Simulation summary

α-quartz SiO₂, N incorporated on the O sublattice paired with Ge incorporated on the Si sublattice (N_O–Ge_Si), charge +1, spin 1, about C1 symmetry, nucleus: O with 2 Si at 1.58 to 1.63 Å, 2.65 Å from the atom with the most spin by PBEsol on HSE06 geometries => isotropic ¹⁷O HFCC -3.39 MHz, ¹⁷O anisotropic hfi parameter (A∥ − a)/2 -3.98 MHz, ¹⁷O quadrupole coupling constant -4.51 MHz, ∫(ρ↑ − ρ↓) dV over the atom's Voronoi cell 0.050 electrons
monoclinic HfO₂ [P2₁/c], Ru incorporated on the Hf sublattice (Ru_Hf), charge 0, spin 1, about C1 symmetry, nucleus: O with 3 Hf at 2.15 to 2.28 Å and 1 Ru at 2.19 Å, 2.19 Å from the atom with the most spin by r2SCAN on HSE06 geometries (remark: in a test radical the isotropic part was over 25% off the all-electron value) => isotropic ¹⁷O HFCC -6.22 MHz, ¹⁷O anisotropic hfi parameter (A∥ − a)/2 -2.16 MHz
alpha-Al2O3 [R-3c], interstitial O next to interstitial O, charge +1, spin 1/2, about C1 symmetry, nucleus: O with 1 O at 1.39 Å and 2 Al at 1.79 to 1.84 Å, part of the defect, 3.36 Å from the atom with the most spin by PBEsol on HSE06 geometries => isotropic ¹⁷O HFCC -0.92 MHz, ¹⁷O anisotropic hfi parameter (A∥ − a)/2 -5.24 MHz, ¹⁷O quadrupole coupling constant -17.9 MHz, ∫(ρ↑ − ρ↓) dV over the atom's Voronoi cell 0.024 electrons